Calculated properties

| Compound | Space group | Case | experimental value | Method | Result |
|---|---|---|---|---|---|
| AlSb | - | - | formation enthalpy = -50.4 kJ/mol (298 K) | PBE+D3 | formation enthalpy -0.16 eV per atom |
| ScGa₅N₆ | R3 | - | - | DFT (PBE) | electron effective mass 0.21 m_e |
| MgSiCSe | R3m | lattice fixed to that of MgGeCSe | - | DFT (PBEsol) | wavenumber of the lowest-lying optical phonon at the Brillouin zone centre (negative if imaginary) 104.5 1/cm |
| Al₂CuRh | C2/m | - | - | PW91 | computed E_g 0.00 eV |